Computed values

In2Sc3GaN6 (space group Pm)
functional: mTASK
calculated Eg^dir: 2.551 eV

Ni12AlSb3 (space group P4/mmm)
functional: SevenNet-0 (machine-learned potential)
K0: 174 GPa

Zn2SSe (space group Cm), Cm order with 61% unlike pairs
functional: SCAN
remark: doubtful: it includes the strain energy of another functional's geometry
E_form: -0.87 eV per atom

HfVSi (space group P-62m)
functional: PBEsol
electronic density of states near the Fermi level (within about 0.2 eV): 1.030 states/eV per atom
spin polarization near the Fermi level: 42.30 %
largest atomic spin magnetic moment: 0.376 μB